Simulation summary

Crystal	Space group	System	Theory	Remark	Result
monoclinic Mg₃TeSe₂	Cc	point defect Hᵢ	r2SCAN+rVV10 with HSE06 band edges	-	(+/−) level relative to the valence band maximum 1.47 eV; (+/−) level's depth below the conduction band minimum 1.77 eV
monoclinic Ca₅MgTe₆	C2/m	point defect Hᵢ, under the most favorable growth conditions for the defect	r2SCAN+rVV10 with HSE06 band edges	-	formation energy at the VBM for charge state +1 1.04 eV; formation energy at the VBM for charge state -1 3.19 eV
high-BaSi₂O₅	-	point defect Al_Si, Wyck. 8f, x/a = 0.24, y/b = 0.38, z/c = 0.18	r2SCAN with HSE06 band edges	-	ZPL (e⁻ capture at q = 0) 4.91 eV; E_rel (e⁻ capture at q = 0) 1.68 eV; ⟨ħω⟩ (e⁻ capture, initial q = 0) 57 meV; classical energy barrier to non-radiative electron capture by the defect in charge state 0 1.56 eV; peak emission energy Eem for electron capture at charge 0 (if radiative) 3.23 eV; photoluminescence linewidth at 300 K for recombination of a conduction-band electron with the defect in charge state 0 0.81 eV
TaSe	R-3m	-	r2SCAN+rVV10	-	energy per unit area required to peel a layer from the bulk 24.2 meV Å⁻²; energy per atom required to isolate a layer from the bulk 58 meV/atom; single-layer electronic density of states at the Fermi energy 0.35 per eV per atom; monolayer WF 4.94 eV; layer thickness between outermost atomic planes 5.61 Å
L12 FeNi₃	-	isolated Co impurity	DFT (r2SCAN)	it replaces Ni	solution energy E_sol at solute saturation 0.05 eV; solute misfit volume 0.1 Å³ per solute atom; solute magnetic moment 1.9 μ_B
SmCo4B4	P42/n	neutral Sm vacancy, Sm-rich	DFT (r2SCAN)	-	energy of formation with atoms fixed at their unrelaxed positions 4.40 eV; net magnetic moment change without the 4f contribution 0.0 μ_B
monoclinic Zn₂Sn₂SbAs₃	C2	(001) slab, terminated by half a plane of Sb over Zn, from the bulk band edges	hybrid DFT (HSE06)	-	E_vac − E_VBM 4.66 eV
monoclinic ZrO2	P21/c	Pb on Zr's site	r2SCAN with HSE06 band edges	further charges may be stable	(0/2−) level relative to the valence band maximum 3.03 eV; (0/2−) level's depth below the conduction band minimum 2.18 eV